r²SCAN run on niobium iron germanide (NbFeGe) (Amm2, orthorhombic) finished: shear modulus = 86.0 GPa, Young's modulus of elasticity = 221 GPa, Poisson's ratio σ = 0.29, crystal density = 8.36 g cm⁻³, hydrostatic bulk modulus = 173 GPa, universal anisotropy index (5G_V/G_R + K_V/K_R − 6) = 0.66
r2SCAN+U run on chromium molybdenum oxide (CrMoO₄) (Cmmm, orthorhombic) finished: μ_Cr = 2.43 μ_B, μ_Mo = 0.65 μ_B